DFT results

Task: estimate the r2SCAN+rVV10 result for (001)-oriented polar orthorhombic Hf<sub>0.5</sub>Zr<sub>0.5</sub>O<sub>2</sub> (space group Pca2_1) between short-circuited (110)-oriented tungsten electrodes (8 cation planes thick, ordered alloy, bcc W strained to fit the film, abrupt single-domain model, polarization counted from cubic fluorite, with Nb in place of the metal of the electrode's first plane at its top interface, polarized toward the top interface, at the interface that the polarization points toward) (remark: not checked against measurements; the film reconstructed here).
Answer: areal density of contacts from the film's O to the electrode's Nb 13.9 per nm², shortest length of contacts from the film's O to the electrode's Nb 2.08 Å, mean length of contacts from the film's O to the electrode's Nb 2.21 Å, areal density of contacts from the film's Zr to the electrode's Nb 13.9 per nm², shortest length of contacts from the film's Zr to the electrode's Nb 2.90 Å and mean length of contacts from the film's Zr to the electrode's Nb 3.28 Å